Calculated properties

Compound, Space group, Case, Method, Calculated E_gap [eV], expt.
Cs2KGaF6, Fm-3m, on the lattice of Rb2KGaF6, DFT (LDA), 6.30, -
inverse perovskite Ce3InN, -, -, DFT-HSE06, 0.00, -
wurtsalt ZnZrN2, P3m1, -1.5% biaxial strain in the (0001) plane, SCAN, 2.31, -
AgTi4, I4/mmm, on the lattice of AgAl4, WC, 0.00, -
Ca4Zn2SbAsBi2, Cm, -, RS-DDH, 0.62, -
SrSiO3, Pm-3m, -, RS-DDH, 5.38, -
stibnite antimony trisulfide, -, -1% uniaxial strain along [001], HSE06+D3, 1.84, "unstrained Sb2S3 (antimonite, Pnma): band gap 1.7 eV"
Zr2HfC2N, P-3m1, on the lattice of Zr2NbC2N, DFT-HSE06, 0.00, -